First-principles data

## orthorhombic cordierite Al4Mg2O18Si5, at 600 K
r2SCAN results
cubic force at classical thermal amplitudes (% of harmonic): 19
percent of heat-carrying phonon scattering due to four-phonon processes: 15
coherence contribution to lattice thermal conductivity in percent: 30

## BaCuTe2O7 (space group Ama2), at 600 K
r2SCAN results
cubic force at classical thermal amplitudes (% of harmonic): 21
percent of heat-carrying phonon scattering due to four-phonon processes: 14
coherence contribution to lattice thermal conductivity in percent: 22

## monoclinic Ga3N4Sc (space group Cm, monoclinic), at 600 K
r2SCAN results
cubic force at classical thermal amplitudes (% of harmonic): 21
percent of heat-carrying phonon scattering due to four-phonon processes: 7
coherence contribution to lattice thermal conductivity in percent: 1

## trigonal F6FeIn (space group P-31c, trigonal), at 300 K
r2SCAN+U results
cubic force at classical thermal amplitudes (% of harmonic): 20
percent of heat-carrying phonon scattering due to four-phonon processes: 12
coherence contribution to lattice thermal conductivity in percent: 10

## Ba4RhSbO8 (space group Cmmm), at 600 K
r2SCAN results
cubic force at classical thermal amplitudes (% of harmonic): 25
percent of heat-carrying phonon scattering due to four-phonon processes: 13
coherence contribution to lattice thermal conductivity in percent: 21

## AlNbO4 (space group P2/c), at 600 K
r2SCAN results
cubic force at classical thermal amplitudes (% of harmonic): 17
percent of heat-carrying phonon scattering due to four-phonon processes: 7
coherence contribution to lattice thermal conductivity in percent: 18

## CdLu2S4 thiospinel, at 600 K
r2SCAN results
cubic force at classical thermal amplitudes (% of harmonic): 28
percent of heat-carrying phonon scattering due to four-phonon processes: 17
coherence contribution to lattice thermal conductivity in percent: 6

## D023 InPd3, at 300 K
r2SCAN results
cubic force at classical thermal amplitudes (% of harmonic): 19
percent of heat-carrying phonon scattering due to four-phonon processes: 12
coherence contribution to lattice thermal conductivity in percent: 12